Compound & Space group & Theory & Volume per atom [Å^3/atom] \\
\hline
Zr7HfC6N2 & C2/m, monoclinic & r2SCAN meta-GGA & 12.8 \\